First-principles data

1. CuPtF6 in R-3, (10-10) surface, 7.2 Å film: GGA-PBEsol magnetic moment 0.2 μB per atom